Simulation summary

wurtzite GaN, pair made of a Fe dopant on a Ga site and an As dopant on a N site, charge -1, spin 2, about C1 symmetry, nucleus: Ga with 4 N at 1.90 to 1.96 Å, 3.26 Å from the atom with the most spin by HSE06 (remark: the isotropic part lacks core polarization) -> smallest-magnitude principal value of the ⁶⁹Ga hyperfine tensor 8.82 MHz, middle principal value of A(⁶⁹Ga) by magnitude 9.53 MHz, principal value of A(⁶⁹Ga) with the greatest magnitude 11.4 MHz